DFT results

DFT-PBE predicts that Ca on the Y site (Ca_Y) (site 1 of 3) in ScY3O6 in R3, #146 (1 in 9) has a total magnetization of the cell of 1 μ_B and a maximum site-projected spin moment of 0.193 μ_B.
DFT-PBEsol gives a neutral I-site vacancy (V_I) in ordered Rb0.5K0.5Br0.5I0.5 in P4/mmm, #123 (32-atom cell) a total magnetization of the cell of 1.001 μ_B and a maximum site-projected spin moment of 0.009 μ_B.